First-principles data

| Formula | Case | Theory | Remark | Result |
|---|---|---|---|---|
| the reaction CH3CH(CH2)CH3* → CH3C(CH2)CH3* + H* on Al/Cu-terminated θ-CuAl2(101) | - | harmonic transition-state theory on r2SCAN+rVV10//rev-vdW-DF2 | the same calculation in rev-vdW-DF2 missed its lab check on barriers | log10 of the forward rate constant in s⁻¹ (200 °C) 2.2; log10 of the forward rate constant in s⁻¹ (300 °C) 4.0; log10 of the forward rate constant in s⁻¹ (400 °C) 5.3; log10 of the backward rate constant in s⁻¹ (300 °C, per site at unit coverages) 6.5 |
| near-interface N vacancy complexed with 2 H atoms for Si3N4 on the polar faces of Al0.25Ga0.75N | 1.4 Å into Al0.25Ga0.75N from its metal-face (0001) plane, which forms interface 1 with Si3N4 | HSE | one site in one model; the passivant doesn't stay bonded at the defect; its depth differs with its charge; not checked against measurements | passivation reaction energy (negative if exothermic) exchanging atoms with H2 molecules (Fermi level at mid-gap of Al0.25Ga0.75N) -0.34 eV |